We ran r2SCAN meta-GGA on TiOsBe2 (space group Fm-3m, #225) and found that its magnetic moment is 0.0 μB per atom.
We ran the bands' velocities (r²SCAN, with PBEsol's spin-orbit correction) on Ta4MoAs4 (space group I4/m) and found that its plasma energy in r2SCAN, with any correction for spin-orbit coupling is 2.31 eV.
When MnB4 (space group Pnnm, #58) is calculated with r2SCAN meta-GGA, the density is 4.53 g/cm³, the energy above competing phases is -34 meV/atom, the cohesive energy is 5.83 eV/atom and the states at Fermi level is 0.05 per eV per atom. When MnB4 (C2/m) is measured, the density is 4.45 g/cm³ (X-ray density).
When ScZr2N2 (space group Immm, #71) is calculated with r2SCAN meta-GGA, the resistivity at 300 K of a square wire 8 nm wide in r2SCAN, with any correction for spin-orbit coupling is 38.9 μΩ cm, the Drude lifetime of the electrons at 300 K in r2SCAN, with any correction for spin-orbit coupling is 6.6 fs, the phonon-limited resistivity at 77 K by Ziman's formula in r2SCAN, with any correction for spin-orbit coupling is 3.40 μΩ cm, the plasma energy in r2SCAN, with any correction for spin-orbit coupling is 4.33 eV, the rise of the phonon-limited resistivity with temperature at 300 K in r2SCAN, with any correction for spin-orbit coupling is 0.428 % per K and the ratio of the highest to the lowest resistivity by direction is 1.63.